{"compound": "amorphous InGaZnO4", "system": "Ga atom (bonded to 4 O; 3.73 Å from the defect) at interstitial H (charge +1; as a hydroxyl; nearest metals In at 2.6 Å, In at 2.7 Å, Ga at 3.0 Å, Ga at 3.0 Å and Zn at 3.4 Å)", "method": "r2SCAN meta-GGA", "remark": "such values missed their lab check; a learned potential made the glass", "gallium-71 quadrupolar coupling C_Q [MHz]": 20.2, "electric-field-gradient (EFG) asymmetry η": 0.25}